{"compound": "atomic N adsorbed on amorphous SiO2 with 4.1 OH per nm²", "system": "coverage 0.69 per nm²", "method": "r2SCAN+rVV10", "remark": "this method missed its lab check; one small patch, and a learned potential made the glass; the surface is metastable, as it has a lower form; a bond of the surface opens", "Ead (negative values indicate attraction to the surface) [eV]": -1.12, "adsorption energy relative to ½ N2 [eV]": 3.67}
{"compound": "Ru(cymene)(tmm) adsorbed on Ru(0001) precovered with 10.1 H per nm²", "system": "1.59 nm² cell, cymene: p-cymene, tmm: trimethylenemethane", "method": "r2SCAN+rVV10//rev-vdW-DF2", "remark": "the same calculation in rev-vdW-DF2 missed its lab check on clean surfaces; the search may have missed a lower arrangement of the layer", "adsorption energy, with more negative values meaning stronger binding [eV]": -1.67, "adsorption energy penalty vs. the clean surface (positive = weaker binding) [eV]": 0.62}
{"compound": "SnMe4 adsorbed on hydroxylated α-Al2O3(0001), with 15.3 bridging OH per nm²", "system": "non-dissociative adsorption, θ = 0.73 nm⁻²", "method": "ωB97M-V//r2SCAN+rVV10", "remark": "not checked against measurements", "Ead (negative values indicate attraction to the surface) [eV]": -0.55}
{"compound": "HF adsorbed on W(110)", "method": "RPBE//rev-vdW-DF2", "remark": "the same calculation in rev-vdW-DF2 missed its lab check", "adsorption energy, with more negative values meaning stronger binding [eV]": -0.04}
{"compound": "SiH4 on hydroxylated β-Ga2O3(010) with 5.8 nm⁻² terminal and 5.8 nm⁻² bridging OH", "system": "non-dissociative adsorption, θ = 0.73 nm⁻²", "method": "HSE06-D3//r2SCAN+rVV10", "remark": "not checked against measurements", "Ead (negative values indicate attraction to the surface) [eV]": -0.37}
{"compound": "CH2 adsorbed on H-terminated Si(100)-(2×1) with one H per dimer atom", "system": "non-dissociative adsorption, θ = 0.85 nm⁻²", "method": "ωB97M-V//r2SCAN+rVV10", "remark": "not checked against measurements; at best metastable, as a reacted form is lower in r2SCAN+rVV10; a bond of the surface opens", "Ead (negative values indicate attraction to the surface) [eV]": -1.42}
{"compound": "SiH3-adsorbed hydroxylated m-HfO2 (-111) surface, 2.3 bridging and 2.3 terminal OH groups/nm²", "system": "non-dissociative adsorption, θ = 0.76 nm⁻²", "method": "r2SCAN+rVV10", "remark": "not checked against measurements", "Ead (negative values indicate attraction to the surface) [eV]": -1.06}
{"compound": "BF3 adsorbed on Mo(111)", "method": "RPBE//rev-vdW-DF2", "remark": "the same calculation in rev-vdW-DF2 missed its lab check", "adsorption energy, with more negative values meaning stronger binding [eV]": -0.52, "formation energy w.r.t. HF(g) + BH3(g) + H2(g) [eV]": -4.32}
{"compound": "ZnEt2 adsorbed on bare bixbyite Y2O3(111)", "system": "non-dissociative adsorption, θ = 0.52 nm⁻²", "method": "rev-vdW-DF2//r2SCAN+rVV10", "remark": "not checked against measurements", "Ead (negative values indicate attraction to the surface) [eV]": -1.44}
{"compound": "HF adsorbed on fluorinated anatase TiO2(001), with 4.7 terminal F per nm²", "system": "non-dissociative adsorption, θ = 0.78 nm⁻²", "method": "HSE06-D3//r2SCAN+rVV10", "remark": "not checked against measurements; the real surface's reconstruction is left out", "Ead (negative values indicate attraction to the surface) [eV]": -0.34}
{"compound": "MoO2Cl2 adsorbed on bare Si0.5Ge0.5(100), with buckled dimers (p(2×2))", "system": "coverage 0.82 per nm², intact", "method": "r2SCAN+rVV10", "remark": "this method missed its lab check; one random arrangement of the alloy; at best metastable, as a reacted form is lower in r2SCAN+rVV10", "Ead (negative values indicate attraction to the surface) [eV]": -2.28}
{"compound": "CH3NH2 adsorbed on the Al/Sc-terminated Al3Sc(111) surface", "method": "r2SCAN+rVV10//rev-vdW-DF2", "remark": "the same calculation in rev-vdW-DF2 missed its lab check", "adsorption energy, with more negative values meaning stronger binding [eV]": -1.24, "formation energy w.r.t. CH4(g) + NH3(g) + H2(g) [eV]": -0.09}